Computed values

Task: estimate the r2SCAN result for CoPt5 (space group Cmmm).
Answer: net magnetic moment 0.6 μB per atom

Task: estimate the r2SCAN result for Ni<sub>5</sub>Rh<sub>4</sub>Ir (space group C2/m, #12).
Answer: net magnetic moment 0.7 μB per atom